Calculated properties

Task: estimate the dielectric-dependent PBE0 result for amorphous Ca0.5Ta0.5O1.5N0.17/4H-SiC (remark: a learned potential made the glass).
Answer: computed insulator gap 5.57 eV

Q: What does dielectric-dependent PBE0 give for amorphous Hf0.8Al0.2O1.16N0.5/GaN (remark: a learned potential made the glass)?
A: The computed insulator gap is 4.32 eV.